Calculated properties

Compound & Case & Functional & Remark & Hirshfeld charge at the Hf center of the product [e] & Hirshfeld charge q(Si) at the product's reaction site [e] \\
\hline
gas-phase reaction HfCp2Cl2 + cyclo[OSiH2OSiH2] → Hf(OSiH2OSiH2Cl)Cp2Cl & second reactant: a molecular model of a siloxane ring of two Si; surface modeled: silica & ωB97X-D3(BJ) & - & 0.58 & 0.43 \\
gas-phase reaction HfI4 + SiH3OSiOSiH3 → Hf(SiI(OSiH3)2)I3 & second reactant: a molecular model of a twofold Si, which is a silylene; surface modeled: silica & ωB97X-D3(BJ) & the new group bends back onto the metal, which a surface may not allow; the bond is only partly broken in the product & 0.29 & 0.34 \\
gas-phase reaction HfCp2Cl2 + Si(O)(OSiH3)2 → Hf(OSi(OSiH3)2(cyclo[CHCHCHCHCH]))CpCl2 & second reactant: a molecular model of a silanone, which is an Si=O; surface modeled: silica & ωB97X-D3(BJ) & - & 0.63 & 0.55 \\
gas-phase reaction HfCpCl3 + SiH3OSiOSiH3 → Hf(SiCl(OSiH3)2)CpCl2 & second reactant: a molecular model of a twofold Si, which is a silylene; surface modeled: silica & ωB97X-D3(BJ) & - & 0.50 & 0.31 \\
the gas-phase reaction HfCpCl3 + cyclo[OSiH2OSiH2OSiH2OSiH2] → Hf(OSiH2OSiH2OSiH2OSiH2(cyclo[CHCHCHCHCH]))Cl3 & second reactant: a molecular model of a siloxane ring of four Si; surface modeled: silica & ωB97X-D3(BJ) & the new group bends back onto the metal, which a surface may not allow & 0.68 & 0.39 \\
gas-phase reaction HfCl4 + cyclo[CH2SiH2CH2SiH2] → Hf(CH2SiH2CH2SiH2Cl)Cl3 & second reactant: a molecular model of a carbosilane ring of two Si; surface modeled: a low-k organosilicate & ωB97X-D3(BJ) & the new group bends back onto the metal, which a surface may not allow; the bond is only partly broken in the product & 0.60 & 0.36 \\
gas-phase reaction Hf(CH3O)(MeCp)2(CH3) + cyclo[CH2SiH2CH2SiH2] → Hf(CH2SiH2CH2SiH2CH3)(CH3O)(MeCp)2 & second reactant: a molecular model of a carbosilane ring of two Si; surface modeled: a low-k organosilicate & ωB97X-D3(BJ) & - & 0.56 & 0.33 \\
gas-phase reaction HfCl4 + Si(O)(OSiH3)2 → Hf(OSiCl(OSiH3)2)Cl3 & second reactant: a molecular model of a silanone, which is an Si=O; surface modeled: silica & ωB97X-D3(BJ) & - & 0.71 & 0.55 \\